Simulation summary

Crystal	Case	Method	Remark	¹⁷O quadrupolar coupling constant C_Q [MHz]	EFG asymmetry parameter η
low-density amorphous InGaZnO4 (5.53 g/cm³)	O atom (bonded to 1 Ga and 2 Zn at 1.84 to 1.91 Å) (the lower in coupling of 2 such), defect-free, melt-quenched sample 3	DFT (r2SCAN)	such values missed their lab check; a learned potential made the glass	4.76	0.73